DFT results

| Formula | Symmetry | Case | Theory | Result | experimental value |
|---|---|---|---|---|---|
| zinc-blende GaAs | F-43m | (110) surface, 14.2 Å film | PBE | specific surface energy 0.57 J m⁻² | surface energy = 0.86 J/m² (zinc-blende, (110) face) |
| ordered Sc0.5In0.5N | R-3m | v_In^0, 28 atoms per supercell, pure elements as reference | PBE | energy of formation 4.25 eV | - |
| Mo1 N6 Ti3 Zr2 | Cm | - | PBEsol | volume per atom 10.3 A^3/atom | - |
| Cu3Au-type TiZn3(111) slab | - | thickness t = 4.5 Å | PBE | workfunction 4.36 eV | - |
| C1 Ge1 Si2(11-20) slab | P3m1 | thickness t = 8.5 Å | WC | specific surface energy 0.44 J m⁻² | - |
| 1T-PtSe2 | P-3m1 | -1.5% biaxial strain in the (0001) plane | PBE+D3(BJ) | mean density of states in a window of roughly ±0.4 eV centred on EF 0.260 states/eV per atom | - |
| Ir1 Ru1(11-20) slab | P-6m2 | thickness t = 9.6 Å | LDA | mean density of states in a window of roughly ±0.2 eV centred on EF 1.442 states/eV per atom | - |
| ordered Ta0.25Nb0.75N(100) slab | Imm2 | thickness t = 7.4 Å | SevenNet-0 (machine-learned potential) | specific surface energy 1.63 J m⁻² | - |